Within r²SCAN+rVV10, SiCl4 adsorbed on bare monoclinic ZrO2(-111) (coverage 0.75 per nm², intact) (remark: at best metastable, as a reacted form is lower in r2SCAN+rVV10) is found to have a shortest bond from adsorbate Cl to surface Zr of 2.68 angstrom, a shortest bond from adsorbate Si to surface O of 1.68 angstrom and a largest change in Si-Cl bond length on adsorption of 0.185 angstrom.